Computed values

formula & symmetry & method & G$_{H}$ [GPa] & VRH-averaged elastic modulus E [GPa] & ν (Hill average) & longitudinal wave velocity of the polycrystalline aggregate [km/s] & polycrystalline transverse sound velocity [km/s] & elastic Debye temperature θ$_{D}$ [K] \\
\hline
Li$_{2}$NaTaSe$_{2}$S$_{2}$ & Fmm2, no. 42 & PET-MAD-S 1.6 (machine-learned potential) & 8.40 & 22.71 & 0.352 & 3.170 & 1.515 & 173.6 \\